DFT results

Q: What does r2SCAN give for zinc silicon diphosphide (space group P-4m2, #115) (carriers: holes, per-atom: 0.1)?
A: The superconducting Tc at 0.1 holes/atom (r2SCAN) is 0.0 K, the Tc (anisotropic, r2SCAN, 0.1 holes/atom) is 0.1 K, the EPC constant λ at a p-type doping level of 0.1 holes/atom (r2SCAN) is 0.31 and the r2SCAN ωln for hole doping of 0.1 per atom is 17.3 meV.